Compound  Space group  Case  Method  Remark  Result
2×1-reconstructed Si(100) slab with both atoms of every dimer singly H-terminated  -  Si atom (in C4H12NSi; bonded to 2 H and N, and to Si of the surface) of the adsorbed product of the step Si-H* + SiH2(NEt2)2 → Si-SiH2(NEt2)* + HNEt2, adsorbed at an areal density of 0.85/nm²  PBEsol ΔSCF on r2SCAN+rVV10 geometries  not checked against measurements; the product may have lower forms  core-level Si 2p3/2 binding-energy shift (relative to Si bonded to 2 H and 2 N in gaseous SiH2(NEt2)2) -1.16 eV
monoclinic hafnium(IV) oxide  -  substitutional Pb impurity at the Hf site (Pb_Hf), total spin moment of 1 μB in the +1 charge state and 0 μB in the 0 charge state  DD-r2SCAN  the host itself traps this carrier about as well  transition level ε(+1/0) measured from the VBM 0.67 eV; transition level ε(+1/0) measured down from the CBM 5.91 eV
the reaction Zn(C2H5)2(g) + 1/2 [RhCl(CO)2]2(g) → Rh(s) + Zn(C2H5)Cl(g) + 1/2 C2H4(g) + 1/2 C2H6(g) + 2 CO(g)  -  -  CCSD(T) with measured sublimation enthalpies  -  ΔH_rxn(298 K) -0.09 eV
antipolar Pbca-HfO2 with 18.8% of the host cations replaced by aluminum and 4.69% of the oxygen sites left vacant to compensate  -  0 GPa, Hf26Al6O61 quasirandom supercell, single configuration  r²SCAN  not checked against measurements; the polar phase is strongly distorted  total energy relative to the ferroelectric orthorhombic phase (Pca21) -8.4 meV per formula unit
oxygen vacancy (V_O) in amorphous InGaZnO4 quenched at 3 K/ps  -  N = 168 atoms, sample 1  DD-PBE0 + transition-state theory with r2SCAN prefactors  a learned potential made the glass; not checked against measurements; the highest saddle's energy is only estimated  activation energy of the defect's diffusivity at charge +2, 100 to 400 °C 1.61 eV; log10 of the diffusion pre-exponential factor D0 in cm²/s, charge state +2, 100 to 400 °C -0.3
β-Si3N4(0001) (NH2: 6.0 nm⁻², NH: 6.0 nm⁻²)  -  band of the antisymmetric N-H stretch of weakly hydrogen-bonded NH2 bonded to Si (one mode per cell) at the reacting site after the step N-H* + SiH3(NiPr2) → N-SiH3* + HNiPr2, A_cell = 1.5 nm²  r2SCAN+rVV10  such values missed their lab check in r2SCAN+rVV10; the product may have lower forms  ν̃_harm 3600 cm-1; ω_harm (D in place of H) 2653 cm-1
amorphous In-Ga-O with In:Ga = 3:1  -  O atom (bonded to 3 In; 2.66 Å from the defect) at an O vacancy (charge 0; the missing O was bonded to 2 In and 1 Ga; nearest metals Ga at 1.6 Å, In at 2.0 Å, In at 2.6 Å, In at 2.9 Å and In at 3.7 Å)  r²SCAN  not checked against measurements; a learned potential made the glass; with the core hole its sign may differ  initial-state ΔBE(O 1s) vs. the O mean in the defect-free film 0.10 eV; defect-induced initial-state shift in the O 1s binding energy of the same atom 0.12 eV
BP  F-43m  90° Shockley partial, Burgers vector 1/6⟨112⟩, line along ⟨110⟩, glide plane (111), core structure: glide set, with the single-period reconstruction, dipole array with cores 16 Å apart  r²SCAN  not checked against measurements; the cell has little or no gap, so it may not be converged  average dislocation core energy of the B-core and P-core dislocations, core cutoff radius b 0.430 eV/Å; average line energy of the B- and P-terminated dislocation cores, sum of core, elastic strain and fault terms 1.165 eV/Å
Ru (0001), bare  -  reaction Ta(NMe2)5 → C10H29N5Ta* + H* (by C-H scission; Ta(NMe2)5 = pentakis(dimethylamido)tantalum) at a full inhibitor layer of bis(dimethylamino)dimethylsilane (bound by SiMe2(NMe2)2 → SiC6H17N2* + ½ H2; 1.9 per nm²), 1.57 nm² periodic slab, gas held at 10 Pa  transition-state theory on optB88-vdW//r2SCAN+rVV10  not checked against measurements; a product has no bond to the surface, and might desorb; an unconfirmed saddle; the inhibitors move aside, over an unknown barrier; with estimated vibrations  log10 of the reverse rate constant in s⁻¹ at 250 °C 7.0
the gas-phase dissociative ionization e⁻ + FeH → Fe⁺ + H + 2 e⁻  -  -  CCSD(T)//ωB97X-D3(BJ)  not checked against measurements; spin-contaminated; a ground state's spin is unsure  0 K thermochemical limit for the reaction 9.65 eV
α-cristobalite SiO2(101) with 4.9 single silanols per nm²  -  reaction O-H* + AlCl3 → O-AlCl2* + HCl (first ligand exchange), 1.63 nm² cell  rev-vdW-DF2//r2SCAN+rVV10  not checked against measurements  ΔE_ads before reaction (negative if bound) -1.52 eV; energy of reaction between isolated reactants and isolated products -1.19 eV; energy of the adsorbed products relative to the separated reactants, before desorption -1.50 eV; E_des of the gaseous product 0.32 eV
hydroxylated α-Al2O3(0001), with 15.3 bridging OH per nm²  -  surface O atom (bonded to H and 2 Al, and to Hf of the adsorbate; donating 2 H bonds to O; level with the adsorbate-free surface's top heavy atom; O-Al 1.86 to 2.09 Å, O-adsorbate Hf 2.25 Å) beside the adsorbed product of the step O-H* + HfI4 → O-HfI3* + HI, coverage 0.73 per nm²  PBEsol ΔSCF on r2SCAN+rVV10 geometries  its lab check passed, but had no case like this; the product may have lower forms  O 1s BE (vs. E_vac of the adsorbate-free surface, one-point calibration to experiment) 535.91 eV; XPS chemical shift of O 1s from the substrate component 1.57 eV
gas-phase reaction Ti(NMe2)4 + HF → TiF(NMe2)3 + HNMe2  -  -  transition-state theory on ωB97M-V//PBE0-D3(BJ)  not checked against measurements; the reactants first form a complex; the barrier from the reactants' complex may be much higher  log10 of the pseudo-first-order rate constant in s⁻¹ at 100 Pa of co-reactant and 200 °C 6.5; log10 of the pseudo-first-order rate constant in s⁻¹ at 100 Pa of co-reactant and 300 °C 5.8; log10 of the pseudo-first-order rate constant in s⁻¹ at 100 Pa of co-reactant and 400 °C 5.3
additional C atom in a-WSi2  -  averaged over structural models, ZPE neglected  r²SCAN  not checked against measurements; a cell of the glass isn't fully settled; a learned potential made the glass  solution energy at the most stable site (per atom, from diamond) 0.37 eV
bixbyite In2O3  Ia-3  Ga on In's site, charge +1, spin 1/2, on the In site with 6 O at a mean 2.18 Å, about C1 symmetry, nucleus: In with 5 O at 2.09 to 2.19 Å, 2.54 Å from the atom with the most spin  DD-PBE0 on HSE06 geometries  -  quadrupolar coupling constant CQ of ¹¹⁵In -152 MHz; net unpaired spin inside the atomic Voronoi polyhedron -0.006 electrons
α-quartz germanium(IV) oxide  #152  substitutional Al impurity at the Ge site (Al_Ge), most favourable atomic arrangement for each defect charge  HSE  the supercell may bias an open shell's anisotropy; not checked against measurements  ε(0/-1) − E_VBM at ΔV/V = -1.5% (hydrostatic) 1.461 eV; ε(0/-1) − E_VBM at ΔV/V = +1.5% (hydrostatic) 1.456 eV; (0/-1) charge transition level above the VBM at -2% biaxial strain in the (001) plane 1.450 eV; (0/-1) charge transition level above the VBM at +2% biaxial strain in the (001) plane 1.442 eV; ε(0/-1) − E_VBM for the lowest-energy orientation under [100] uniaxial stress at -1% strain 1.464 eV; ε(0/-1) − E_VBM for the lowest-energy orientation under [100] uniaxial stress at +1% strain 1.458 eV
O_i defect in an MIM stack, W(110)/a-HfO2/W(110)  -  embedded 3.4 Å in the electrode at interface 1, 8.8×10¹³ cm⁻²  LAK  one site in one model; includes a wider rearrangement of the stack; not checked against measurements  defect formation energy at the electrode Fermi level, referenced to O2 molecules 0.66 eV
amorphous In-Ga-Zn-O (In:Ga:Zn = 2:2:1)  -  Ga atom (bonded to 4 O; 3.10 Å from the defect) at interstitial H (charge -1; as a hydroxyl; nearest metals Zn at 2.5 Å, Ga at 2.5 Å, In at 2.8 Å, Zn at 2.8 Å and In at 3.0 Å)  r²SCAN  such values missed their lab check; a learned potential made the glass; metals trap two of the electrons, and in HSE06 such forms are almost never as stable as charge +1  C_Q (e²qQ/h) of ⁷¹Ga -12.8 MHz; electric-field-gradient (EFG) asymmetry η 0.59
defect complex of an oxygen vacancy and an added fluorine atom near the a-Al2O3/a-InGaZn4O7 heterointerface  -  in the amorphous InGaZn4O7, 6.4 Å away from interface 1  r²SCAN  one site in one model; a lower structure may be missing; not checked against measurements  binding energy with respect to atomic F (positive = exothermic binding) at EF = EV of amorphous InGaZn4O7 4.26 eV; binding energy of F relative to a free F atom (positive if bound), Fermi level at midgap of amorphous InGaZn4O7 4.92 eV
gas-phase reaction Ni(CO)3(NH3) → Ni(CO)3 + NH3  -  -  ωB97M-V//PBE0-D3(BJ)  this method missed its lab check  bond dissociation enthalpy (BDE) at 298 K 53.3 kJ mol⁻¹; ΔG (298 K, 1 bar) 13 kJ mol⁻¹; ΔG (500 K, 1 bar) -16 kJ mol⁻¹; ΔG (700 K, 1 bar) -44 kJ mol⁻¹
amorphous In-Ga-Zn-O (In:Ga:Zn = 2:1:2)  -  Ga atom (neighbours O at 1.85, 1.86, 1.89 and 1.89 Å; nearest metal In at 3.02 Å; 2.02 Å from the defect) at an O vacancy (charge +1; the missing O was bonded to 1 In and 2 Ga; nearest metals Ga at 1.6 Å, Ga at 2.0 Å, In at 2.5 Å, Zn at 3.4 Å and Zn at 3.5 Å)  HSE06 on r2SCAN geometries  a learned potential made the glass; the structure isn't a minimum in HSE06; it may ionize in a larger cell; this form is never the stable one in HSE06  integrated s spin density within the atom's PAW sphere 0.000 electrons; p-orbital spin population in the atom's PAW sphere 0.001 electrons; d component of the site-projected spin magnetisation (PAW sphere) 0.005 electrons
zirconium disilicide  #63  off-center P_Zr  r2SCAN + defect scattering theory  not checked against measurements  isotropic average of the dilute-limit defect resistivity per at.% 31.7 μΩ cm per at.%; Δρ0,a/c in the dilute limit 21.9 μΩ cm per at.%; b-axis residual resistivity per atomic percent in the dilute limit 53.5 μΩ cm per at.%; Δρ0,c per at.% in the dilute limit 19.7 μΩ cm per at.%
Zn_Ta defect 4.6 Å below the Ta(110) surface  -  -  BEEF-vdW on rescaled rev-vdW-DF2 geometries  the same calculation in rev-vdW-DF2 missed its lab check on pure metals  formation energy of substitutional Zn on the Ta site (referenced to the elemental solids) 0.45 eV
zinc monoxide  -  vacancy–Na defect pair (V_O–Na_Zn), charge state +1  r²SCAN  such values missed their lab check  initial-state O 1s core-level shift ΔEB with respect to the perfect crystal for the atom at 4.1 Å from the defect centre 0.73 eV
the gas-phase reaction LiEt → Li + Et  -  -  a collision-limit estimate on ωB97M-V//PBE0-D3(BJ)  not checked against measurements  maximum possible log10 k∞ at 200 °C, k∞ in s⁻¹ -2.8; maximum possible log10 k∞ at 300 °C, k∞ in s⁻¹ 0.6; maximum possible log10 k∞ at 400 °C, k∞ in s⁻¹ 2.9
gallium monoarsenide  -  substitutional F impurity at the As site (F_As), charge state +2  r²SCAN  such values missed their lab check, which had only other elements; one k-point can split like atoms by about 0.3 eV  initial-state chemical shift of the Ga 2p binding energy with respect to the defect-free host, averaged over 2 atoms located 2.1 Å from the center of the defect 1.10 eV; initial-state chemical shift of the Ga 2p binding energy with respect to the defect-free host, averaged over 2 atoms located 3.5 Å from the center of the defect 1.09 eV; initial-state chemical shift of the Ga 2p binding energy with respect to the defect-free host, averaged over 2 atoms located 4.1 Å from the center of the defect 0.31 eV; initial-state Ga 2p core-level shift ΔEB with respect to the perfect crystal for the atom at 4.6 Å from the defect centre 0.41 eV
Na interstitial in a-TeO2  -  net charge +1, Fermi energy at midgap, cell average over ground-state sites  r²SCAN  not checked against measurements; a learned potential made the glass  solution energy with respect to elemental bulk Na -2.36 eV; solution energy with a gas-phase Na atom as reference -3.44 eV
*CH3CH2CH2 → *CH3CHCH2 + *H on CoSi2(111) (Si-terminated)  -  -  r2SCAN+rVV10//rev-vdW-DF2  not checked against measurements  ΔE_rxn (species adsorbed separately) 0.32 eV
Dy2O3  Ia-3  Ta on Dy's site, on the 24d site with 6 O neighbours at a mean 2.28 Å  r2SCAN with HSE06 band edges  spin-orbit coupling matters here, and is left out; less sure for a partly filled d or f shell; a charge may not be stable; the host's gap may be too narrow  transition level ε(+2/+1) measured from the VBM 4.60 eV; transition level ε(+2/+1) measured down from the CBM 0.85 eV; transition level ε(+1/0) measured from the VBM 4.63 eV; transition level ε(+1/0) measured down from the CBM 0.82 eV
a-SiCN:H with 39 at.% H (modeled as Si36N22C28H54)  -  reaction Si-H + H2S → Si-SH + H2 of one molecule with one Si-H bond, at one 1.49 Å bond picked as typical, with the attacked Si bonded to H at 1.49, N at 1.74, N at 1.75 and C at 1.88 Å, and the leaving H to 1 Si, at the transition state  r2SCAN+rVV10  the glass is a bond-switching model  partial-Hessian imaginary frequency (remaining host atoms fixed) 771 cm-1; distance between the attacked Si and the leaving H 1.93 angstrom; r(Si_attacked–S_molecule) 2.76 angstrom; separation of the migrating hydrogen from the molecule-derived sulfur 1.93 angstrom; distance of the transferred hydrogen atom from the leaving hydrogen atom 0.85 angstrom
COH* → OH* + C* on Mo(110)  -  -  RPBE//rev-vdW-DF2  -  reaction barrier measured from the adsorbed reactant 0.87 eV
the reaction SiH2OCH(CH3)2* → SiHOCH(CH3)2* + H* on Si-terminated C49-TiSi2(021) (axes a < c < b)  -  -  r2SCAN+rVV10//rev-vdW-DF2  the same calculation in rev-vdW-DF2 missed its lab check  reaction barrier measured from the adsorbed reactant 0.55 eV